Simulation summary

When C1 Ge1 Si6 Sn4 [Pc, monoclinic] (superlattice period 2 + 2) is calculated with DFT (PBEsol), the average bond length from Ge to its 4 closest atoms is 2.457 angstrom and the average bond length from C to its 4 closest atoms is 2.024 angstrom.